{"compound": "H-terminated Ge(111) (one H per surface Ge atom)", "system": "etch step (*Ge)SiF3 + HF(g) → *GeH + SiF4(g) (HF breaking the last Si-Ge back bond), in-plane cell area of 1.25 nm²", "method": "RPBE//r2SCAN+rVV10", "remark": "not checked against measurements", "reactant adsorption energy (negative if bound) [eV]": 0.03, "reaction energy ΔEr (free reactants → free products) [eV]": -1.13, "ΔE_rxn from isolated reactants to adsorbed products (before desorption) [eV]": -1.01, "energy required to desorb the volatile reaction product [eV]": -0.12}
{"compound": "OH-terminated α-cristobalite SiO2(101) with 4.9 OH nm⁻² as single silanols", "system": "reaction O-SiI3* + H2O → O-SiI2(OH)* + HI (co-reactant's ligand exchange; following O-H* + SiI4 → O-SiI3* + HI; the grafted Si is bonded to one O of the surface), simulation cell of area 1.63 nm²", "method": "r2SCAN+rVV10", "remark": "not checked against measurements", "reactant adsorption energy (negative if bound) [eV]": -0.76, "reaction energy after byproduct desorption, relative to the separated reactants [eV]": -0.43, "energy of reaction ΔEr at the most favourable site studied (reactants and products both separated) [eV]": -0.59, "E(adsorbed products before desorption) − E(separated reactants) [eV]": -0.96, "energy cost of releasing the product molecule from the surface into the gas phase [eV]": 0.53}
{"compound": "hydroxylated hexagonal La2O3(0001) at a coverage of 10.0 OH per nm²", "system": "reaction O-H* + ZrCl4 → O-ZrCl3* + HCl (first ligand exchange), surface supercell of 1.20 nm²", "method": "ωB97M-V//r2SCAN+rVV10", "remark": "not checked against measurements; a more strongly bound state lies off this path; other bonds change too", "adsorption energy before reaction (negative if bound) [eV]": -3.92}
{"compound": "uncovered AlN (10-10) crystal face", "system": "etch step NF3(g) → 3 F (each on 1 Al) + N (on 1 Al and 1 N), with the surface's Al-N formed, and Al-N, Al-N and Al-N parted (NF3 breaking its N-F bond), in-plane cell area of 0.93 nm²", "method": "RPBE//r2SCAN+rVV10", "remark": "not checked against measurements; crowded by its periodic images", "reactant adsorption energy (negative if bound) [eV]": 0.09, "ΔE (separated reactants → product) [eV]": -9.90}
{"compound": "hydroxylated (-111) surface of monoclinic HfO2, bearing 2.3 terminal and 2.3 bridging OH groups per square nanometre", "system": "reaction O-H* + CoCp(CO)2 → O-Co(CO)2* + CpH (first ligand exchange), surface supercell of 1.31 nm²", "method": "rev-vdW-DF2//r2SCAN+rVV10", "remark": "not checked against measurements", "adsorption energy before reaction (negative if bound) [eV]": -0.77, "net reaction energy including product desorption, from separated reactants to separated products [eV]": 0.70, "energy of reaction from isolated reactants to isolated products, at the best site identified [eV]": 1.20, "energy of reaction from isolated reactants to adsorbed products, before any product desorbs [eV]": 0.18, "E_des (product) [eV]": 0.52}
{"compound": "H-terminated diamond(111) with one H per top C atom", "system": "etch step (*C)3CH + I(g) → (*C)3C• + HI(g) (I• taking H), cell area 0.88 nm²", "method": "HSE06-D3(BJ)//r2SCAN+rVV10", "remark": "not checked against measurements; its electronic state is in doubt; the gas has taken charge in one state, which semilocal DFT tends to put too low; without the halogen atom's spin-orbit coupling", "adsorption energy before reaction (negative if bound) [eV]": -0.54}
{"compound": "Si(100)-(2×1), with one I on each dimer atom", "system": "etch step (*Si)2(*SiI)SiI + H2O(g) → (*Si)2(*SiI)Si(OH) + HI(g) (H2O replacing I), 1.18 nm² cell", "method": "HSE06-D3(BJ)//r2SCAN+rVV10 with a CCSD(T) cluster correction", "remark": "not checked against measurements; includes the strain of a crowded layer", "reactant adsorption energy (negative if bound) [eV]": -0.16, "reaction energy ΔEr (free reactants → free products) [eV]": 0.11, "ΔE_rxn from isolated reactants to adsorbed products (before desorption) [eV]": -0.26, "energy required to desorb the volatile reaction product [eV]": 0.37}
{"compound": "H-terminated GaN(0001) apart from the reaction site", "system": "reaction SiH2Cl2(g) + NH2* → NH(SiH2Cl)* + HCl(g) (exchange with a surface group; the molecule's Si atom gives one of its own H atoms to the leaving group, and takes the surface's) at a surface Ga atom, 3/4 ML H, with an H-terminated Ga neighbour, 1.05 nm² supercell", "method": "ωB97M-V//r2SCAN+rVV10", "remark": "not checked against measurements; the surface rearranged as it relaxed", "adsorption energy before reaction (negative if bound) [eV]": -0.62}
{"compound": "(0001)-oriented beta-Si3N4 with surface concentrations of 6.0 NH2/nm2 and 6.0 NH/nm2", "system": "reaction N-H* + B(OMe)3 → N-B(OMe)2* + MeOH (first ligand exchange), simulation cell of area 1.50 nm²", "method": "r2SCAN+rVV10", "remark": "not checked against measurements", "reactant adsorption energy (negative if bound) [eV]": -0.57, "reaction energy after byproduct desorption, relative to the separated reactants [eV]": 0.03, "E(adsorbed products before desorption) − E(separated reactants) [eV]": -0.30, "energy cost of releasing the product molecule from the surface into the gas phase [eV]": 0.34}
{"compound": "ScF3(100) surface at a six-coordinate site", "system": "ligand transfer F* + Si(CH3)4 → CH3* + SiF(CH3)3, which hands CH3 to a top Sc atom (originally bonded to 6 F), cell area 1.62 nm²", "method": "ωB97M-V//r2SCAN+rVV10", "remark": "not checked against measurements", "adsorption energy before reaction (negative if bound) [eV]": -0.86, "reaction energy ΔE = E(separated products) − E(separated reactants) [eV]": 1.15, "energy of reaction from the isolated reactants to the adsorbed products, without desorption [eV]": 0.28, "reaction energy of the product desorption step [eV]": 0.88, "energy of reaction from isolated reactants to desorbed products, with the surface in its most stable structure found [eV]": 0.97}
{"compound": "ZnCl2(100) (δ polymorph)", "system": "ligand transfer Cl* + Hacac → acac* + HCl, which hands acac to a top Zn atom (originally bonded to 4 Cl), cell area 1.82 nm²", "method": "r2SCAN+rVV10", "remark": "not checked against measurements", "adsorption energy before reaction (negative if bound) [eV]": -0.76, "energy of reaction from the isolated reactants to the adsorbed products, without desorption [eV]": 0.43, "energy of reaction from isolated reactants to desorbed products, with the surface in its most stable structure found [eV]": 0.36}
{"compound": "GaF3(01-12) at its sixfold site", "system": "ligand transfer F* + SiHCl(CH3)2 → Cl* + SiHF(CH3)2, which hands Cl to a top Ga atom (originally bonded to 6 F), 2.01 nm² cell", "method": "RPBE//r2SCAN+rVV10", "remark": "not checked against measurements", "adsorption energy before reaction (negative if bound) [eV]": -0.12, "reaction energy ΔE = E(separated products) − E(separated reactants) [eV]": -0.46, "energy of reaction from the isolated reactants to the adsorbed products, without desorption [eV]": -0.67, "reaction energy of the product desorption step [eV]": 0.22}
{"compound": "bare GaAs(110) surface", "system": "reaction CCl4(g) → CCl3* + Cl* (dissociative adsorption; CCl3 goes to the As atom and Cl to the Ga atom) at two top atoms that face each other across a trough (bare Ga and bare As), surface supercell of 1.35 nm²", "method": "RPBE//r2SCAN+rVV10", "remark": "not checked against measurements", "adsorption energy before reaction (negative if bound) [eV]": 0.29, "reaction energy ΔE, separated reactants → product [eV]": -0.28}
{"compound": "HfF4(100) slab", "system": "ligand transfer F* + SiCl3(CH3) → Cl* + SiFCl2(CH3), which hands Cl to a top Hf atom (originally bonded to 6 F), cell area 1.52 nm²", "method": "rev-vdW-DF2//r2SCAN+rVV10", "remark": "not checked against measurements", "adsorption energy before reaction (negative if bound) [eV]": -0.54, "reaction energy ΔE = E(separated products) − E(separated reactants) [eV]": -0.22, "energy of reaction from the isolated reactants to the adsorbed products, without desorption [eV]": -0.52, "reaction energy of the product desorption step [eV]": 0.30}
{"compound": "amorphous Al2O3 with 7.2 F per nm²", "system": "ligand transfer F* + SiBr4 → Br* + SiFBr3, which hands Br to a top Al atom (originally bonded to 2 O and 2 F), 1.11 nm² cell", "method": "r2SCAN+rVV10", "remark": "not checked against measurements; one patch of a glass that a learned potential made; the surface is metastable, as it has a lower form", "adsorption energy before reaction (negative if bound) [eV]": -0.66, "reaction energy ΔE = E(separated products) − E(separated reactants) [eV]": -0.30, "energy of reaction from the isolated reactants to the adsorbed products, without desorption [eV]": -0.68, "reaction energy of the product desorption step [eV]": 0.38}
{"compound": "4H-SiC(0001) with 1 ML H (one per top Si)", "system": "reaction Si-H* + InMe3 → Si-InMe2* + CH4 (ligand exchange on a hydrogen-ended surface), simulation cell of area 0.98 nm²", "method": "HSE06-D3(BJ)//r2SCAN+rVV10 with a CCSD(T) cluster correction", "remark": "not checked against measurements; on the hexagonally stacked one of this polytype's two terraces", "reactant adsorption energy (negative if bound) [eV]": -0.55, "reaction energy after byproduct desorption, relative to the separated reactants [eV]": -1.03, "E(adsorbed products before desorption) − E(separated reactants) [eV]": -1.20, "energy cost of releasing the product molecule from the surface into the gas phase [eV]": 0.17}
{"compound": "6-fold site of α-AlF3(01-12)", "system": "ligand transfer F* + B(CH3)3 → CH3* + BF(CH3)2, which hands CH3 to a top Al atom (originally bonded to 6 F), cell area 1.92 nm²", "method": "r2SCAN+rVV10", "remark": "not checked against measurements", "adsorption energy before reaction (negative if bound) [eV]": -0.74, "reaction energy ΔE = E(separated products) − E(separated reactants) [eV]": 0.52, "energy of reaction from the isolated reactants to the adsorbed products, without desorption [eV]": -0.84, "reaction energy of the product desorption step [eV]": 1.36}
{"compound": "CuCl(110) slab", "system": "ligand transfer Cl* + Hacnac → acnac* + HCl (acnac = 4-iminopent-2-en-2-olate), which hands acnac to a top Cu atom (originally bonded to 3 Cl), cell area 1.60 nm²", "method": "HSE06-D3(BJ)//r2SCAN+rVV10", "remark": "not checked against measurements; other bonds change too; the whole slab distorted, so it may not be the real surface", "adsorption energy before reaction (negative if bound) [eV]": -1.02}